At the GGA-PBE level, YCoTeSe in P3m1 shows an electronic density of states near the Fermi level (within about 0.2 eV) of 0.671 states/eV per atom and a Fermi velocity averaged over the Fermi surface of 3.135 10⁵ m/s.
At the PW91 level, Li₂Ag in R3m shows an electronic density of states near the Fermi level (within about 0.2 eV) of 0.364 states/eV per atom and a Fermi velocity averaged over the Fermi surface of 8.772 10⁵ m/s.